[r2SCAN+rVV10] a-SiO2 with a free-OH surface coverage of 1.4 groups/nm², etch step (*O)SiF3 + H2O(g) → *OH + SiF3(OH)(g) (H2O breaking the last Si-O back bond; once the site has reacted with 2 HF), initial d(Si-F) = 1.56, 1.57, 1.58 Å and d(Si-O) = 1.59 Å at the reacting Si, 1.59 Å bond broken, cell area 1.45 nm² (remark: one patch of a glass that a learned potential made; one site of one small amorphous model; the surface is metastable, as it has a lower form; charges from the smooth valence density): QTAIM charge of the reacting Si atom in the transition state = 3.28 e, QTAIM charge of the reacting H atom in the transition state = 0.66 e
[r2SCAN+rVV10] (0001) face of beta-Si3N4 bearing 6.0 fluorine atoms and 6.0 NH per square nanometer, ligand transfer F* + AlCl(CH3)2 → CH3* + AlFCl(CH3), which hands CH3 to a top Si atom (originally bonded to 3 N and 1 F), cell area 1.50 nm²: q_Bader(Si, reacting atom) at the TS = 3.15 e, q_Bader(F, reacting atom) at the TS = -0.93 e, q_Bader(Al, reacting atom) at the TS = 2.46 e, q_Bader(C, reacting atom) at the TS = -0.81 e